Calculated properties

| crystal | space group | case | functional | remark | result |
|---|---|---|---|---|---|
| BiSn2Au6 | C2/c, no. 15 | (001) surface, d_slab = 7.0 Å | HSE06 hybrid DFT | - | density of states within about 0.2 eV of the Fermi level 0.264 states/eV per atom |
| Pt2BaAsSb | P2_1/m, no. 11 | (010) surface, d_slab = 9.3 Å | r2SCAN+rVV10 | - | density of states within about 0.2 eV of the Fermi level 0.422 states/eV per atom |
| Ca2Mg4Zn | - | (0001) film, about 15 Å thick (on the ordered crystal's own axes), with Cd for the outermost Mg | MS0 | - | density of states within about 0.2 eV of the Fermi level 0.619 states/eV per atom |
| Zr3O | P6322 | (11-20) surface, 14.0 Å film | HSE06 hybrid DFT | - | density of states within about 0.2 eV of the Fermi level 0.550 states/eV per atom |
| GaBa4O | Pmn2_1, no. 31 | (110) surface, d_slab = 12.4 Å | HSE06 hybrid DFT | - | density of states within about 0.2 eV of the Fermi level 0.695 states/eV per atom |
| Y3Mg2Ca | P4/mmm, no. 123 | (110) surface, d_slab = 10.6 Å | r2SCAN+SOC | - | density of states within about 0.2 eV of the Fermi level 1.295 states/eV per atom |
| V2PdS2Se4 | C2/m, no. 12 | 2D slab, 1-layer | r2SCAN+rVV10 | - | density of states within about 0.2 eV of the Fermi level 0.232 states/eV per atom |
| Cu2LaSrAs2 | P-3m1, no. 164 | (11-20) surface, d_slab = 4.2 Å | SG4 | - | density of states within about 0.2 eV of the Fermi level 0.928 states/eV per atom |
| AlGa2InIrCa | Pmma, no. 51 | (001) surface, d_slab = 14.2 Å | DFT (PBEsol) | - | density of states within about 0.2 eV of the Fermi level 0.412 states/eV per atom |
| Ni4Pd3Pt | I4/mmm, no. 139 | - | WC | - | density of states within about 0.2 eV of the Fermi level 1.593 states/eV per atom; spin polarisation near the Fermi level -68.93 %; largest spin moment on one atom 0.783 μB |
| Ni3La2Si2 | C2/m, no. 12 | (001) surface, d_slab = 11.9 Å | HISS+SOC | - | density of states within about 0.2 eV of the Fermi level 0.461 states/eV per atom |
| RhY2Si2 | - | (100)-cut slab, thickness ≈ 13 Å, indices referred to the ordered cell, Sc substituted for the outermost Y | r2SCAN meta-GGA | - | density of states within about 0.2 eV of the Fermi level 0.621 states/eV per atom |
| NbCoGe2 | P4/nmm, no. 129 | (100) surface, d_slab = 12.9 Å | BEEF-vdW | - | density of states within about 0.2 eV of the Fermi level 0.607 states/eV per atom |
| Cd2OSe | Cmc2_1, no. 36 | - | BEEF-vdW | - | density of states within about 0.2 eV of the Fermi level 0.067 states/eV per atom |
| SnTa8 | I4/mmm, no. 139 | - | r2SCAN+SOC | - | density of states within about 0.2 eV of the Fermi level 1.016 states/eV per atom |
| MgSc2Br6 | C2/m | sheet, 2 layers | N12 | - | density of states within about 0.2 eV of the Fermi level 0.684 states/eV per atom |
| WVO4 | P-421m | (100) surface, 9.4 Å film | rMS-RPBEl | - | density of states within about 0.2 eV of the Fermi level 0.253 states/eV per atom |
| Ga2Ta4C | Pbam, no. 55 | (100) surface, d_slab = 10.8 Å | HSE06 hybrid DFT | - | density of states within about 0.2 eV of the Fermi level 0.523 states/eV per atom |
| BiSc2O2 | I4/mmm, no. 139 | (101) surface, d_slab = 3.5 Å | DFT (PBEsol) | - | density of states within about 0.2 eV of the Fermi level 0.301 states/eV per atom |
| Sn2AgPdLa | P4/nmm, no. 129 | (100) surface, d_slab = 9.1 Å | r2SCAN+SOC | - | density of states within about 0.2 eV of the Fermi level 0.639 states/eV per atom |
| VHf2N3 | P-3m1, no. 164 | - | r2SCAN-L | doubtful | density of states within about 0.2 eV of the Fermi level 0.500 states/eV per atom |
| RhCu2Se4 | P2/m, no. 10 | (001) surface, d_slab = 17.1 Å | r2SCAN+D3(BJ)-ATM | - | density of states within about 0.2 eV of the Fermi level 0.377 states/eV per atom |
| PdTa | P4/mmm, no. 123 | (110) surface, d_slab = 3.9 Å | DFT (PBEsol) | - | density of states within about 0.2 eV of the Fermi level 1.045 states/eV per atom |
| CuRuYLa | F-43m, no. 216 | - | r2SCAN+SOC | - | density of states within about 0.2 eV of the Fermi level 0.635 states/eV per atom; mean Fermi velocity 4.811 10⁵ m/s |